Calculated properties

We ran r2SCAN+rVV10 on the reaction Hf-O + H2S → Hf-SH + H-O of one molecule with one Hf-O bond in amorphous phase of HfSiO₄ (at one 2.02 Å bond picked as typical, with the attacked Hf bonded to 6 O, and the leaving O to 3 Hf at angles of 113° and 147° to the bond) (remark: a learned potential made the glass; other bonds change too; the attacked bond doesn't fully break; includes a lasting rearrangement of the glass) and found that its zero-point energy correction to the transition-state energy relative to the free gas and the empty glass is 0.06 eV and its ZPE(products) − ZPE(free reactant molecule) − ZPE(empty glass) is 0.20 eV.

When a Ga vacancy near the interface of pseudomorphic Al0.25Ga0.75N on GaN(0001) (1.6 Å into the GaN from interface 2, the N face, (000-1), of GaN against Al0.25Ga0.75N, at a site bonded to 4 N, Fermi level at the VBM of GaN, against α-Ga) is calculated with HISS (remark: one site in one model; a hybrid's energy for a metal is a doubtful reference; not checked against measurements), the defect formation energy in charge state 0 is 8.17 eV, the defect formation energy in charge state -1 is 9.74 eV, the defect formation energy in charge state -2 is 12.00 eV and the defect formation energy in charge state -3 is 14.69 eV.

We ran HSE06 hybrid DFT on a pair made of substitutional Be on the Al site and substitutional Sc on the Al site in AlN (charge 0, spin 1/2, about C1 symmetry, nucleus: Al with 4 N at 1.86 to 1.89 Å, 1.89 Å from the atom with the most spin) (remark: the isotropic part lacks core polarization) and found that its ²⁷Al isotropic hyperfine coupling constant is -26.8 MHz and its b(²⁷Al) = (A_∥ − A_iso)/2 is 1.03 MHz.

We ran HSE06//r2SCAN+rVV10 on the removal of one surface atom as GaF3(g) on initially clean amorphous InGaZnO₄ with 3.4 O atoms per nm² each replaced by 2 F (1.16 nm² cell) (remark: not checked against measurements; a rebuilt layer, which a real surface needn't reach; an upper bound; one patch of a glass that a learned potential made) and found that its E_rem, lowest value among the sites found, any ligands sourced from the surface is 5.57 eV.

When zinc blende AlN with Ga on 4.17% of the cation sites and Gd on 4.17% of the cation sites (stress-free, one quasi-random Al44Ga2Gd2N48 cell) is calculated with HSE06 on r2SCAN+rVV10 geometries (remark: not checked against measurements; 4f levels left out), the VBM relative to wurtzite, aligned at the anions is -0.02 eV and the shift of the conduction band minimum from its wurtzite-phase value, referenced to the anions is -0.87 eV.

When GaAlAs₂:Mg (P-4m2, [Mg] = 3.4×10²⁰ cm⁻³, 3.12% of Al sites) (ordered alloy, periodic array of neutral dopants, at the undoped r2SCAN lattice, no spin-orbit coupling) is calculated with TASK on r2SCAN geometries (remark: not checked against measurements), the penetration of the Fermi level into the valence band is 0.118 eV and the ε_c − ε_F is 2.082 eV.

We ran r2SCAN meta-GGA on diffusion of interstitial Cl in NbB₂ [P6/mmm] (at the highest saddle for diffusion in three dimensions, Cl next to 2 B and 2 Nb) (remark: the real crystal is probably full of vacancies, unlike this ideal one) and found that its lower vibrational energy ħω of Cl perpendicular to the migration path (host atoms fixed) is 63 meV and its higher vibrational energy ħω of Cl perpendicular to the migration path (host atoms fixed) is 65 meV.

When an isolated [100] wire in vacuum, 0.77 nm in diameter, of Pt₂Si [I4/mmm] (12 atoms per repeat, as Pt8Si4) is calculated with RPBE on rescaled r2SCAN geometries (remark: not checked against measurements), the energy per atom relative to the bulk crystal at 0 K is 0.783 eV per atom and the excess energy normalized by the nominal surface area at 0 K is 1.53 J/m^2.

When an O atom (neighbours Zn at 1.92 Å (which has 4 O), Zn at 1.95 Å (4 O), Zn at 1.96 Å (4 O), In at 2.13 Å (5 O)) in amorphous oxide with a metal composition of In:Ga:Zn = 2:1:2 (defect-free, quenched sample 5, 1 eV broadening, energy scale calibrated to ZnO's measured peak) is calculated with LAK with a full core hole on r2SCAN geometries (remark: not checked against measurements; a learned potential made the glass), the O K-edge absorption cross section at the 1st of 4 peaks is 0.95 Mb, the X-ray absorption cross-section σ at the 2nd of 4 O K-edge peaks is 0.75 Mb, the O K-edge XAS peak height (absolute cross section, 3rd of 4 peaks) is 0.73 Mb and the maximum cross-section of the 4th of 4 peaks in the O K-edge absorption spectrum is 0.53 Mb.

When gaseous W(OMe)4 (name: tetramethoxotungsten) is calculated with G0W0@ωB97X-D3(BJ)//ωB97X-D3(BJ) (remark: not checked against measurements), the vertical ionization energy from occupied level 13 (counted from the HOMO, degenerate levels as one) is 16.6 eV, the vertical ionization energy from occupied level 14 (counted from the HOMO, degenerate levels as one) is 21.8 eV, the vertical ionization energy from occupied level 15 (counted from the HOMO, degenerate levels as one) is 22.3 eV, the vertical ionization energy from occupied level 16 (counted from the HOMO, degenerate levels as one) is 30.2 eV and the vertical ionization energy from occupied level 17 (counted from the HOMO, degenerate levels as one) is 30.8 eV.

When a pair made of substitutional Al on the Zr site and substitutional Y on the Zr site in m-ZrO₂ (charge -1, spin 1/2, about C1 symmetry, nucleus: Zr with 7 O at 2.03 to 2.35 Å, 2.17 Å from the atom with the most spin) is calculated with HSE06 hybrid DFT (remark: this charge is never the stable one; the isotropic part is numerically unsure by about 3 MHz; the isotropic part lacks core polarization), the ⁹¹Zr isotropic hyperfine coupling constant is 13.6 MHz.

When the band of the antisymmetric Al-Cl stretch of Cl bonded to Al (mixed with the Al-O stretch of OH bonded to Al and Si; one mode per cell) at the reacting site after the step O-SiMe3* + AlCl3 → O-AlCl2* + SiMe3Cl (earlier: SiMe3(NMe2) binds at O-H and loses NMe2 as HNMe2) on (101)-oriented alpha-cristobalite SiO₂ with 4.9 Q3 Si-OH surface sites per nm² (1.6 nm² cell) is calculated with r2SCAN+rVV10 (remark: such values missed their lab check in r2SCAN+rVV10; the product may have lower forms; less sure, as it couples to atoms that were held), the harmonic vibrational wavenumber ν̃ is 547 cm^-1 and the harmonic band position after H → D exchange is 556 cm^-1.